Computed values

At the DD-PBE0 + transition-state theory with r2SCAN prefactors level, interstitial H in amorphous In-Ga-Zn oxide (In:Ga:Zn = 1:1:2) (162-atom sample no. 4) (remark: a learned potential made the glass; the activation energy is too high, to judge by measurements) shows an Ea of defect diffusion in charge state +1, 100–400 °C of 1.52 eV and a log10 of the pre-exponential factor of the diffusion coefficient in cm²/s, q = +1, from 100 to 400 °C of -1.3.

At the r2SCAN on r2SCAN+rVV10 geometries level, the reaction Al-O + H2S → Al-SH + H-O of one molecule with one Al-O bond in amorphous Al2O3 (at one 1.77 Å bond picked for a low transition state, with the attacked Al bonded to 4 O, and the leaving O to 3 Al at angles of 91° and 138° to the bond) (remark: the same calculation in r2SCAN+rVV10 missed its lab check on reaction energies; a learned potential made the glass; other bonds change too; the search is unsure in glasses with a metal; the attacked bond doesn't fully break) shows a product-state energy with the free molecule plus empty glass as the zero of energy (negative = more stable) of 0.85 eV.

At the harmonic transition-state theory on rev-vdW-DF2 level, C2H2* → CHC* + H* on Ir(111) (remark: this method missed its lab check on barriers) shows a log10 of the rate constant of the forward reaction in s⁻¹ at 200 °C of 0.8, a log10 of the rate constant of the forward reaction in s⁻¹ at 300 °C of 3.1, a log10 of the rate constant of the forward reaction in s⁻¹ at 400 °C of 4.7, a log10(k_rev/s⁻¹) at 300 °C, per site at unit coverages of 6.4 and a log10 of the probability of reaction per surface impingement from the gas at 300 °C of 0.0.

According to HSE06 on r2SCAN geometries, an O atom (bonded to 4 In; 2.69 Å from the defect) at interstitial H (charge +1; as a hydroxyl; nearest metals Ga at 2.3 Å, In at 2.6 Å, In at 2.8 Å, In at 3.0 Å and In at 3.0 Å) in amorphous In-Ga oxide (In:Ga = 3:1) (remark: such values missed their lab check; a learned potential made the glass) has a nuclear quadrupole coupling constant C_Q of ¹⁷O of 1.87 MHz.

According to ωB97M-V//r2SCAN+rVV10, the reaction OH* + aniline → NHPh* + H2O (surface group's replacement) on hydroxylated monoclinic ZrO2(-111), with 4.5 bridging OH per nm² (1.33 nm² cell) (remark: not checked against measurements; the barrier may be largely the molecule's release from another site; the product isn't quite the equation's) has a ΔE‡ (from the adsorbed state) of 0.37 eV, a transition-state energy relative to the separated reactants of -1.17 eV, an Ea,rev (from adsorbed products) of 0.08 eV and an overall barrier height, largest energy difference between any state and a later, higher one, counting desorption of 1.51 eV.

According to r2SCAN+rVV10 with HSE06 band edges, a S dopant on a Se site in wurtzite cadmium selenide [#186] (Δμi = 0 for all elements, relative to the elemental phases) (remark: not checked against measurements) has an energy of defect formation with the Fermi level at the gap centre of -0.09 eV and a favoured charge state with the Fermi energy at the middle of the band gap of 0.00 e.

According to HSE06, a F dopant on an As site in GaAs (gallium arsenide) (remark: a further charge may be stable) has a maximum stable charge state, q_max of 2 e and a lowest stable defect charge state of 0.00 e.

According to rev-vdW-DF2, a single P_Al defect 5.4 Å beneath the Al-terminated Al3Ti(110) surface has a P height above the topmost atoms of the clean surface of -5.37 Å, a P offset from the lattice site of 0.02 Å, a distance from the phosphorus atom to its nearest aluminum neighbor of 2.67 Å, a distance from the phosphorus atom to its nearest titanium neighbor of 2.76 Å, an AIM atomic charge q_P of -1.69 e and a maximum displacement of the host atoms of 0.10 Å.

At the LAK ΔSCF on r2SCAN geometries level, an O atom (neighbours Ga at 1.87 Å (which has 4 O), In at 2.13 Å (6 O), In at 2.16 Å (5 O)) in amorphous 4:2:3 indium-gallium-zinc oxide (pristine structure from quench run 6) (remark: not checked against measurements; a learned potential made the glass) shows an O 1s core-level shift (CLS) from the mean O binding energy in the pristine film of 0.02 eV.

At the binary-encounter-Bethe (BEB) theory on Hartree-Fock orbitals with an ωB97M-V threshold level, gaseous Si(OMe)3(OtBu) (name: (tert-butoxy)trimethoxysilane) (remark: not checked against measurements) shows an ionization rate constant Kiz for Maxwellian electrons at Te = 2 eV of 2.6e-16 m³/s, an ionization rate constant Kiz for Maxwellian electrons at Te = 3 eV of 2.8e-15 m³/s, an ionization rate constant Kiz for Maxwellian electrons at Te = 5 eV of 2.4e-14 m³/s and an ionization rate constant Kiz for Maxwellian electrons at Te = 10 eV of 1.5e-13 m³/s.

According to r2SCAN, an O vacancy in amorphous In-Ga-Zn oxide (In:Ga:Zn = 3:1:2) (168-atom sample no. 2) (remark: a learned potential made the glass; not checked against measurements; the RPA puts such levels lower in energy) has an E_CBM − ε(+2/0), each charge state in its own ground-state site of -0.59 eV.

At the r2SCAN+rVV10 level, the reaction Ru(EtCp)(NC4H4) → Ru(EtCp)* + NC4H4* (Ru(EtCp)(NC4H4) = (ethylcyclopentadienyl)(pyrrolyl)ruthenium) at a full inhibitor layer of (dimethylamino)trimethylsilane (bound by SiMe3(NMe2) → SiC5H14N* + ½ H2; 1.9 per nm²) on clean Ru(0001) (1.57 nm² surface unit cell) (remark: the inhibitors move aside, over an unknown barrier) shows a partial charge of the reacting N atom at the transition state from Bader analysis of -1.25 e.

According to scalar-relativistic r2SCAN, the isolated neutral Tc–Pd diatomic system (lowest electronic state found, head-on collision, vs. center-of-mass energy) (remark: not checked against measurements) has a r_min at 1000 eV of 0.691 Å and a r_min at 3000 eV of 0.491 Å.

At the scalar-relativistic r2SCAN level, the isolated neutral Li–Cu diatomic system (lowest-energy spin-unrestricted solution found) shows a ⟨S²⟩ at 0.7 Å of 0.00, a ⟨S²⟩ at 0.8 Å of 0.00, a ⟨S²⟩ at 0.9 Å of 0.00, a ⟨S²⟩ at 1 Å of 0.00, a ⟨S²⟩ at 1.1 Å of 0.00 and a ⟨S²⟩ at 1.2 Å of 0.00.

According to r2SCAN, B on Ta's site in amorphous Ru50Ta50 (mean over sites) (remark: this method missed its lab check; a learned potential made the glass; some hops differ from the host atom's; only 1 site gave a value; sites were chosen for an easy hop of the host's atom) has a ΔEa vs Ta self-diffusion, vacancy hop (barrier difference − binding) of -0.65 eV.

At the ωB97M-V//ωB97X-D3(BJ) level, the gas-phase dissociation SiCl3(OMe)⁻ → SiCl2(OMe)⁻ + Cl (remark: not checked against measurements) shows a dissociation energy at 0 K of 2.53 eV.

At the RPBE-D3//r2SCAN+rVV10 level, SiCl2 adsorbed on α-cristobalite SiO2(101) with 2.4 OSiMe3 and 2.4 OH per nm² (coverage 0.61 per nm², reacted: SiCH3Cl2 (with CH3 from the surface, on Si)) (remark: not checked against measurements; one of several forms of this termination; other products may be lower) shows an energy of reactive adsorption from the gas phase, negative for exothermic adsorption of -1.69 eV.

At the RPBE//rev-vdW-DF2 level, cyclo[CCH(O)CH2CH2CCHCH2CH2]_ads → cyclo[CCH(O)CH2CH2CCHCH2CH]_ads + H_ads at the rhodium (111) surface (remark: not checked against measurements) shows a surface reaction energy ΔE, each adsorbate in its own cell of -0.32 eV.

At the harmonic transition-state theory on optB88-vdW//rev-vdW-DF2 level, the reaction MoH2Cp2* → MoHCp2* + H* on Mo(110) precovered with 11.4 NH per nm² (1.75 nm² surface supercell) (remark: the same calculation in rev-vdW-DF2 missed its lab check on clean surfaces' barriers; it may split as it lands; may be too fast, as any rise to the separated fragments isn't counted) shows a log10 of the rate constant of the forward reaction in s⁻¹ at 200 °C of -6.0, a log10 of the rate constant of the forward reaction in s⁻¹ at 300 °C of -2.7 and a log10 of the rate constant of the forward reaction in s⁻¹ at 400 °C of -0.4.

At the ωB97X-D3(BJ) level, gaseous AlFCl⁻ (singlet, anion of: chlorofluoroaluminium) shows a zero-point energy EZP of 0.074 eV.

According to a mean-field microkinetic model on rev-vdW-DF2 (worse than guessing on published processes), thermal-mode ALD of TaSi2, step 1 TaBr5, step 2 SiH3Cl, on the Si-terminated TaSi2(10-12) growth surface (doses: 10 Pa for 2 s then 100 Pa for 10 s, with 5 s purges) (remark: this model missed its lab check; some by-products' volatility is assumed; saturation is unsure, as dense layers rebuild the surface; a dose's limit may be the assumed depth at some temperatures; near this end, the cycles swing, perhaps falsely, and their mean is taken) has a T_min of the ALD window (scan range 50–400 °C) of 200 °C.

At the B2GP-PLYP-D3(BJ)//ωB97X-D3(BJ) level, the gas-phase dissociative ionization e⁻ + Hf(NH3) → Hf⁺ + NH3 + 2 e⁻ (remark: not checked against measurements; an atom's spin-orbit lowering may be too small) shows a 0 K thermochemical threshold energy of 7.10 eV.

At the optB88-vdW//PBE0-D3(BJ) level, the gas-phase reaction RuF4 → RuF3 + F (remark: not checked against measurements) shows a ΔH_rxn at 298 K of 395.3 kJ mol⁻¹.

According to r2SCAN-D4/SMD//B3LYP-D4, the wet-etch step in which aqueous F⁻ breaks the Si-Ge bond of the SiGe cluster model Si(GeH3)3-GeH3 (1 M etchant, 3 more waters treated explicitly, associative channel) (remark: this method missed its lab check; no saddle was found, so a constrained structure stands in for it) has a Gibbs free energy of TS2 (Si–Ge bond cleavage) relative to the separated reactants at 25 °C of 101.1 kJ mol⁻¹.